* orthorhombic CaPd₃In₅ in Cmcm: r²SCAN ε2^inter(0.5 eV) 82, ε2^inter(0.75 eV) 71, ε2^inter(1 eV) 60, ε2^inter(1.25 eV) 33, ε2^inter(1.5 eV) 19, ε2^inter(2 eV) 14
* tetragonal Zr₃Rh₂Au in P4/mmm: r²SCAN ε2^inter(0.5 eV) 112, ε2^inter(0.75 eV) 68, ε2^inter(1 eV) 39, ε2^inter(1.25 eV) 24, ε2^inter(1.5 eV) 15, ε2^inter(2 eV) 9.0
* tetragonal RuO₂F₂ in P4₁2₁2: r²SCAN ε2^inter(3 eV) 7.6, ε2^inter(5 eV) 3.0
* RuIrZn6 in Pmm2: r²SCAN ε2^inter(3 eV) 13, ε2^inter(5 eV) 11